Simulation summary

Ti2TaSn in Fm-3m; MS-B86bl; computed electronic band gap: 0.0 eV
Na4AuIBrCl in P2/m, +1.6% uniaxial strain along [001]; r2SCAN; longest Au bond length in the first coordination shell: 3.068 Å; strain averaged over the two transverse directions: -0.458 %
BiKRbCs in F4̄3m; LDA (VWN) (remark: doubtful: the gap is so narrow that the bands may be inverted); electron band mass: 0.04 mₑ
InIr₃V₂ in P4/mmm; PET-OMat-S (machine-learned potential); volume: 15 Å³ per atom
CuCa in Cmcm, in the unit cell of CaAu; r2SCAN; lowest ω_opt(Γ) (< 0 if imaginary): 113.5 cm⁻¹
AuLaMgGe₂ in I4̄m2; r2SCAN; volume: 21 Å³ per atom
Li₂Cs₂SeTe in P4mm; PET-MAD-S 1.6 (machine-learned potential); volume: 32 Å³ per atom
NiYP₂ in I4̄m2; LDA; heat of formation: -1.2 eV atom⁻¹